compound	space group	method	result
Sr$_2$OTe	Cmcm	r2SCAN+rVV10 shifted to the HSE06 gap	refractive index at 589 nm (along a) 2.28; refractive index at 589 nm (along b) 2.26; refractive index at 589 nm (along c) 2.31
BaZn2V2O8	R-3	r2SCAN shifted to the HSE06 gap	refractive index at 589 nm (across c) 2.08; refractive index at 589 nm (along c) 2.11
SrPbCdO$_2$Cl$_2$	Cm	r2SCAN shifted to the HSE06 gap	refractive index at 589 nm (perpendicular to the bc plane) 2.01; refractive index at 589 nm (along c) 2.02; refractive index at 589 nm (along b) 2.05
Ga$_2$TiF$_6$	C2/m	r2SCAN+U+rVV10 shifted to the HSE06 gap	refractive index at 589 nm (along b) 1.86; refractive index at 589 nm (at 27° from c) 1.87; refractive index at 589 nm (at 26° from a) 2.11
Na$_3$BiSc$_2$Se$_6$	C2/m	r2SCAN shifted to the HSE06 gap with spin–orbit coupling	refractive index at 589 nm (perpendicular to the ab plane) 2.70; refractive index at 589 nm (along a) 3.10; refractive index at 589 nm (along b) 3.10
CrSn$_3$Br$_2$Cl$_6$	C2/m	r2SCAN+U+rVV10 shifted to the HSE06 gap	refractive index at 589 nm (at 39° from c) 2.16; refractive index at 589 nm (along b) 2.25; refractive index at 589 nm (at 36° from a) 2.31
Sr2YOsO6	P21/c	r2SCAN shifted to the HSE06 gap	refractive index at 589 nm (at 8° from a) 2.23; refractive index at 589 nm (along b) 2.23; refractive index at 589 nm (nearly perpendicular to the ab plane) 2.31
TlCu2MnCl8	P-1	r2SCAN+U+rVV10 shifted to the HSE06 gap	refractive index at 589 nm (at 26° from a) 1.94; refractive index at 589 nm (at 28° from b) 2.30; refractive index at 589 nm (at 58° from c) 2.49
CdSnP$_{14}$	Pnma	r2SCAN shifted to the HSE06 gap	refractive index at 589 nm (along a) 3.20; refractive index at 589 nm (along b) 3.72; refractive index at 589 nm (along c) 3.45
C$_{15}$H$_{17}$N$_3$O$_2$	P2$_1$	r2SCAN+rVV10 shifted to the HSE06 gap	refractive index at 589 nm (at 17° from a) 1.63; refractive index at 589 nm (along b) 1.80; refractive index at 589 nm (at 13° from c) 1.91
KAcCuO$_3$	C2/m	r2SCAN shifted to the HSE06 gap	refractive index at 589 nm (at 5° from c) 1.85; refractive index at 589 nm (nearly perpendicular to the bc plane) 2.02; refractive index at 589 nm (along b) 2.84
RbTmSnCl$_6$	P312	r2SCAN+rVV10 shifted to the HSE06 gap	refractive index at 589 nm (across c) 1.85; refractive index at 589 nm (along c) 1.78
ZnSnF4	P-1	r2SCAN shifted to the HSE06 gap	refractive index at 589 nm (at 46° from c) 1.77; refractive index at 589 nm (at 27° from a) 1.79; refractive index at 589 nm (at 8° from b) 1.86
RbNaOsO$_4$	I$\bar{4}$	r2SCAN shifted to the HSE06 gap	refractive index at 589 nm (across c) 1.93; refractive index at 589 nm (along c) 1.66
orthorhombic Ta$_3$N$_5$	-	r2SCAN shifted to the HSE06 gap	refractive index at 589 nm (along a) 3.29; refractive index at 589 nm (along b) 3.21; refractive index at 589 nm (along c) 3.11
RaPuF$_6$	R$\bar{3}$m	r2SCAN shifted to the HSE06 gap	refractive index at 589 nm (across c) 1.37; refractive index at 589 nm (along c) 1.38
Hf$_2$TiSe$_6$	C2/m	r2SCAN+rVV10 shifted to the HSE06 gap	refractive index at 589 nm (at 33° from c) 3.37; refractive index at 589 nm (at 49° from a) 4.62; refractive index at 589 nm (along b) 4.98
Si$_2$As$_2$O$_7$	P$\bar{1}$	r2SCAN+rVV10 shifted to the HSE06 gap	refractive index at 589 nm (at 34° from b) 1.68; refractive index at 589 nm (at 21° from c) 1.73; refractive index at 589 nm (at 32° from a) 1.75
Ca$_2$GeO$_4$	Pnma	r2SCAN shifted to the HSE06 gap	refractive index at 589 nm (along a) 1.71; refractive index at 589 nm (along b) 1.73; refractive index at 589 nm (along c) 1.75
SrNi4P6	C2/c	r2SCAN shifted to the HSE06 gap	refractive index at 589 nm (at 40° from c) 4.64; refractive index at 589 nm (at 41° from a) 4.93; refractive index at 589 nm (along b) 5.50
TlBi2NpO8	C2/m	r2SCAN shifted to the HSE06 gap	refractive index at 589 nm (at 22° from a) 2.68; refractive index at 589 nm (at 24° from c) 3.06; refractive index at 589 nm (along b) 3.81
RbCdB$_3$O$_6$	C2/c	r2SCAN shifted to the HSE06 gap	refractive index at 589 nm (at 39° from c) 1.55; refractive index at 589 nm (along b) 1.63; refractive index at 589 nm (at 23° from a) 1.64
Co$_2$OF$_3$	C2/m	r2SCAN+U shifted to the HSE06 gap	refractive index at 589 nm (along b) 2.16; refractive index at 589 nm (at 10° from c) 2.56; refractive index at 589 nm (nearly perpendicular to the bc plane) 2.67
BaZn$_3$(CO$_3$)$_4$	R32	r2SCAN shifted to the HSE06 gap	refractive index at 589 nm (across c) 1.80; refractive index at 589 nm (along c) 1.62